When ordered Hf0.5Ti0.5MoSi2 (C2/m, No. 12) is calculated with optB88-vdW, the density of states within about 0.2 eV of the Fermi level is 0.280 states/eV per atom. When the (110) surface of ZrTiN2 (P4/mmm) (8.9 Å film) is calculated with PBE, the density of states within about 0.2 eV of the Fermi level is 0.504 states/eV per atom. We ran PBEsol+U on a (001) slab of CaGe (around 8 angstroms thick, outermost calcium swapped out for scandium) (remark: doubtful) and found that its density of states within about 0.2 eV of the Fermi level is 0.427 states/eV per atom. We ran PBEsol on a (110) film of CoGa (about 12 Å thick) and found that its density of states within about 0.2 eV of the Fermi level is 0.598 states/eV per atom. We ran PBE on the (010) surface plane of MoNbW2 (Imm2, No. 44) (4.5 Å thick) and found that its density of states within about 0.2 eV of the Fermi level is 1.246 states/eV per atom. We ran LDA on the (010) surface of RuVO4 (Cmmm) (6.6 Å film) and found that its density of states within about 0.2 eV of the Fermi level is 0.691 states/eV per atom. When FeSb2 (Pnnm, No. 58) is calculated with PBE (remark: doubtful), the density of states within about 0.2 eV of the Fermi level is 0.533 states/eV per atom. When the (11-20) surface plane of CoNiPt (P3m1, No. 156) (4.0 Å thick) is calculated with PBE, the density of states within about 0.2 eV of the Fermi level is 1.415 states/eV per atom, the spin polarisation near the Fermi level is -68.45 % and the largest spin moment on one atom is 2.035 μB.